DFT results

Within r2SCAN+rVV10, the etch reaction FeCl2(s) + 2 CH3CN(g) → FeCl2(CH3CN)2(g) of bulk FeCl2 in C2/m is found to have an overall reaction energy per atom removed of 0.21 eV.